Fe₄Pt₃Ni₅ in Amm2, neutral V_Pt (next to 6 Fe and 6 Ni), cell size N_atoms = 24 by DFT-HSE06 => mean density of states in a window of roughly ±0.4 eV centred on EF 0.254 states/eV per atom, spin polarization near EF -29.96 %, net spin magnetic moment per cell 37.46 Bohr magnetons, largest single-site spin moment (m_max) 3.516 Bohr magnetons
Hf₃Ti₃VN₇ in R3m by SOGGA11 => mean density of states in a window of roughly ±0.4 eV centred on EF 0.439 states/eV per atom
Ti₂WNi in Fm3̄m by DFT-r2SCAN => mean density of states in a window of roughly ±0.4 eV centred on EF 0.613 states/eV per atom
TiNbMoCu in F4̄3m by WC => mean density of states in a window of roughly ±0.4 eV centred on EF 0.898 states/eV per atom
SrMgPdZn in R3m by DFT-HSE06 => mean density of states in a window of roughly ±0.4 eV centred on EF 0.425 states/eV per atom
Sr₃HfV₂O₉ in P3̄m1, Fe_V, on 1 of 4 sublattice sites by BEEF-vdW (remark: doubtful: the run may have ended in a false, metastable or unconverged electronic or spin state) => mean density of states in a window of roughly ±0.4 eV centred on EF 0.304 states/eV per atom, spin polarization near EF 26.56 %, net spin magnetic moment per cell 1.552 Bohr magnetons, largest single-site spin moment (m_max) 0.794 Bohr magnetons
ordered Zr₃Ga₀.₅Al₀.₅ in P6̄m2 by optB86b-vdW => mean density of states in a window of roughly ±0.4 eV centred on EF 0.922 states/eV per atom
CoAgAl₃ in P3m1 by vdW-DF => mean density of states in a window of roughly ±0.4 eV centred on EF 0.307 states/eV per atom
Ba₂SrZn in P4/mmm by v2-sregTM => mean density of states in a window of roughly ±0.4 eV centred on EF 1.148 states/eV per atom
D0c Pt₃Al, Ni_Al, Ni doping level: 25% by DFT-PBEsol => mean density of states in a window of roughly ±0.4 eV centred on EF 0.919 states/eV per atom, spin polarization near EF -12.63 %, net spin magnetic moment per cell 1.104 Bohr magnetons, largest single-site spin moment (m_max) 0.636 Bohr magnetons
HfZr₂PtTe₈ in P3m1 by optB88-vdW => mean density of states in a window of roughly ±0.4 eV centred on EF 0.286 states/eV per atom
B2 PdAl in Pm3̄m, Hf_Pd, Hf doping level: 12.5% by BEEF-vdW => mean density of states in a window of roughly ±0.4 eV centred on EF 0.331 states/eV per atom
Sr₂P in Fd3̄m by OFR2 => mean density of states in a window of roughly ±0.4 eV centred on EF 0.463 states/eV per atom
CoGa₅ in I4/mcm, Al_Ga (2-fold site), on 1 of 20 sublattice sites by DFT-r2SCAN => mean density of states in a window of roughly ±0.4 eV centred on EF 0.331 states/eV per atom
Co₂Ni₃Al₅ in P4/mmm, neutral V_Al (site 3 of 3), cell size N_atoms = 40 by DFT-r2SCAN => mean density of states in a window of roughly ±0.4 eV centred on EF 0.469 states/eV per atom
Ba₂NiSbO₆ in I4/mmm by DFT-r2SCAN => mean density of states in a window of roughly ±0.4 eV centred on EF 0.178 states/eV per atom
A15 Nb₃Al in Pm3̄n, Be_Al, on 1 of 8 sublattice sites by r2SCAN+SOC => mean density of states in a window of roughly ±0.4 eV centred on EF 1.175 states/eV per atom
Ni₂Se₃ in R3̄c, neutral V_Ni, cell size N_atoms = 30 by optB86b-vdW => mean density of states in a window of roughly ±0.4 eV centred on EF 0.619 states/eV per atom
Au₃Ag₂Bi₃ in P6₃/mcm, In_Ag, on 1 of 8 sublattice sites by HSEsol => mean density of states in a window of roughly ±0.4 eV centred on EF 0.314 states/eV per atom
Hf₃Co₂Ni₄Si₆ in C2/m, neutral V_Si (site 3 of 3), cell size N_atoms = 45 by r2SCAN+rVV10 => mean density of states in a window of roughly ±0.4 eV centred on EF 0.440 states/eV per atom, spin polarization near EF -2.18 %, net spin magnetic moment per cell 8.826 Bohr magnetons, largest single-site spin moment (m_max) 1.122 Bohr magnetons
Sn₂Si₉C in P3m1, neutral Siᵢ, cell size N_atoms = 36 by WC => mean density of states in a window of roughly ±0.4 eV centred on EF 0.127 states/eV per atom
HfTaSSe₃ in P3m1, neutral V_Hf, cell size N_atoms = 24 by HSEsol => mean density of states in a window of roughly ±0.4 eV centred on EF 0.490 states/eV per atom
Pt₂Sn₃ in P6₃/mmc, Rh_Pt, Rh doping level: 25% by MS-PBEl => mean density of states in a window of roughly ±0.4 eV centred on EF 0.318 states/eV per atom
Pd9AgSn2 in P4/mmm, neutral Sn vacancy, 24-atom cell by DFT-HSE06 => mean density of states in a window of roughly ±0.4 eV centred on EF 0.633 states/eV per atom
Sr₂CaPt₈Pd in C2/m, neutral V_Pt (7-fold site), cell size N_atoms = 36 by DFT-HSE06 => mean density of states in a window of roughly ±0.4 eV centred on EF 0.452 states/eV per atom
NbW₃Se₇Te in P3m1, Bi_W (site 1 of 3), on 1 of 9 sublattice sites by r2SCAN+D3(BJ)-ATM => mean density of states in a window of roughly ±0.4 eV centred on EF 0.317 states/eV per atom
MnFeCo₂Ni₄ in P4/mmm by DFT-PBEsol => mean density of states in a window of roughly ±0.4 eV centred on EF 1.112 states/eV per atom, spin polarization near EF -6.61 %, largest single-site spin moment (m_max) 2.829 Bohr magnetons
CoPd₂Ni₉ in P4/mmm, neutral V_Ni (site 2 of 4), cell size N_atoms = 48 by DFT-r2SCAN => mean density of states in a window of roughly ±0.4 eV centred on EF 1.096 states/eV per atom, spin polarization near EF -73.65 %, largest single-site spin moment (m_max) 2.113 Bohr magnetons
SrCo₃Ge₂ in P6/mmm, Cu_Co, on 1 of 18 sublattice sites by DFT-r2SCAN => mean density of states in a window of roughly ±0.4 eV centred on EF 0.670 states/eV per atom
Nb₂Sn in I4/mmm, neutral V_Nb, cell size N_atoms = 27 by DFT-HSE06 => mean density of states in a window of roughly ±0.4 eV centred on EF 0.409 states/eV per atom
Mn₄Fe₈CoNi in C2 by DFT-PBEsol (remark: doubtful: it relaxed to a cell whose proportions differ from the given one's by over 8%) => mean density of states in a window of roughly ±0.4 eV centred on EF 1.224 states/eV per atom, spin polarization near EF -15.27 %, largest single-site spin moment (m_max) 1.753 Bohr magnetons, mixing energy relative to Mn₂Fe₄Co and Mn₂Fe₄Ni in the Imm2 structure -6.790 meV/atom
NbW₃S₃Se₅ in Pm, neutral Nbᵢ, cell size N_atoms = 24 by HSE12s (remark: doubtful: the cells may differ in a second way, such as a distortion that only some of them made, so their differences needn't come from the stated change) => mean density of states in a window of roughly ±0.4 eV centred on EF 0.219 states/eV per atom